Simulation summary

Q: What does r2SCAN+rVV10 give for trigonal TiTaTe4 [P-3m1]?
A: The ΔE_f is -0.6 eV per atom.

Task: estimate the optB86b-vdW result for Ta3TeSe5 [Cm].
Answer: ΔE_f -0.7 eV per atom

Task: estimate the r²SCAN result for orthorhombic Fe2MnSb [Cmcm].
Answer: ΔE_f 0.0 eV per atom

Q: What does r²SCAN give for tetragonal W3CrSi8 [P4/mmm]?
A: The ΔE_f is -0.3 eV per atom.

Task: estimate the r²SCAN result for NaCuNi2O6 [C2/m] (no spin).
Answer: ΔE_f -0.9 eV per atom

Task: estimate the r2SCAN+rVV10 result for tetragonal Ba3InS4Cl [I4/mcm].
Answer: ΔE_f -2.1 eV per atom

Q: What does HSE give for rhombohedral K2As [R-3m]?
A: The ΔE_f is -0.4 eV per atom.

Task: estimate the r²SCAN result for rhombohedral KTi4C3O2 [R-3m].
Answer: ΔE_f -1.7 eV per atom

Task: estimate the r2SCAN+D4 result for monoclinic chlorine perchlorate [P2_1].
Answer: ΔE_f 0.1 eV per atom

Task: estimate the r²SCAN result for orthorhombic Ag2BaPbSe4 [I222].
Answer: ΔE_f -0.8 eV per atom

Task: estimate the GGA-PBE result for orthorhombic K2Ag2GeS4 [Fddd].
Answer: ΔE_f -0.7 eV per atom

Task: estimate the GGA-PBE result for orthorhombic TiCuB [Cmcm].
Answer: ΔE_f -0.6 eV per atom